{"compound": "film of orthorhombic BaPd(010) on rhombohedral RbLaSe2(10-14)", "method": "r2SCAN+rVV10", "shortest distance across [Å]": 3.14, "interface dipole [eV]": -0.32}
{"compound": "Cmc21 K2Se3(010) on P-43m Cu3TaS4(100)", "method": "r2SCAN+rVV10", "shortest distance across [Å]": 2.27}
{"compound": "film of hexagonal Cr2AlC(0001) on cubic Ca3SnO(110)", "method": "r2SCAN+rVV10", "shortest distance across [Å]": 2.65, "interface dipole [eV]": 2.64}
{"compound": "film of cubic YSe(100) on chalcopyrite-type CuPN2(101)", "method": "r2SCAN+rVV10", "shortest distance across [Å]": 2.24, "interface dipole [eV]": -1.67}
{"compound": "film of hcp Tl(10-10) on tetragonal SnF4(001)", "method": "r2SCAN+rVV10", "shortest distance across [Å]": 2.49, "interface dipole [eV]": -3.27}
{"compound": "film of cubic NiAl(110) on cubic TiCoSb(110)", "method": "r2SCAN+rVV10", "shortest distance across [Å]": 2.46, "interface dipole [eV]": 1.14}
{"compound": "film of cubic LuS(100) on hexagonal CaIn2P2(10-10)", "method": "r2SCAN+rVV10", "shortest distance across [Å]": 2.71, "interface dipole [eV]": -1.10}
{"compound": "Pm-3m YAg(100) on P4/nmm PrOBr(001)", "method": "r2SCAN+rVV10", "shortest distance across [Å]": 2.88, "interface dipole [eV]": -0.02}